- InGa2N3 [Cm], biaxial ε∥ = -1.5%, (001) plane: GFN1-xTB (tight binding) strain energy per atom 3.604 meV atom⁻¹, average in-plane normal stress (+ tensile, − compressive) -2.789 GPa